Simulation summary

Formula & Symmetry & Case & Method & Remark & Result \\
\hline
β-Ga$_{2}$O$_{3}$ & - & substitutional sodium impurity at the gallium site (Na$_{\mathrm{Ga}}$), 6-fold O-coordinated Ga site, mean distance 2.00 Å, total magnetic moment 1 μB for q = +1 and 0 μB for q = 0 & DFT-r2SCAN & the spin is unsure; such values missed their lab check & effective phonon energy at charge +1, +1/0 configuration coordinate 28 meV; Franck–Condon energy E$_{FC}$ in final charge state 0, from the ground-state geometry of initial charge state +1 0.64 eV; Huang–Rhys factor in charge state 0, starting from the geometry of charge state +1 13; effective phonon energy at charge 0, +1/0 configuration coordinate 35 meV; free-to-bound emission linewidth at 0 K (electron capture in charge state +1) 0.46 eV \\
InGaZnO4 & P2/m & Sn on Ga's site next to interstitial F, with its cations ordered, net spin 1 μB at charge +1 and 0 μB at charge 0 & DFT-r2SCAN & one charge would lose its carrier to a band; such values missed their lab check & effective phonon energy at charge +1, +1/0 configuration coordinate 17 meV; Franck–Condon energy E$_{FC}$ in final charge state 0, from the ground-state geometry of initial charge state +1 1.50 eV; Huang–Rhys factor in charge state 0, starting from the geometry of charge state +1 53; effective phonon energy at charge 0, +1/0 configuration coordinate 25 meV \\
Ge & - & interstitial oxygen neighboring a substitutional nitrogen dopant (O$_{\mathrm{i}}$–N$_{\mathrm{Ge}}$), total magnetic moment 1 μB for q = 0 and 0 μB for q = -1 & DD-r²SCAN & such values missed their lab check & effective phonon energy at charge 0, 0/-1 configuration coordinate 15 meV; Franck–Condon energy E$_{FC}$ in final charge state -1, from the ground-state geometry of initial charge state 0 0.28 eV; Huang–Rhys factor in charge state -1, starting from the geometry of charge state 0 19; effective phonon energy at charge -1, 0/-1 configuration coordinate 14 meV \\
3C-SiC & F-43m, cubic & substitutional gallium impurity at the silicon site (Ga$_{\mathrm{Si}}$), total magnetic moment 1 μB for q = 0 and 0 μB for q = -1 & DFT-HSE06 & such values missed their lab check & effective phonon energy at charge 0, 0/-1 configuration coordinate 42 meV; Franck–Condon energy E$_{FC}$ in final charge state -1, from the ground-state geometry of initial charge state 0 0.35 eV; Huang–Rhys factor in charge state -1, starting from the geometry of charge state 0 5.3; effective phonon energy at charge -1, 0/-1 configuration coordinate 57 meV; free-to-bound emission linewidth at 0 K (electron capture in charge state 0) 0.39 eV \\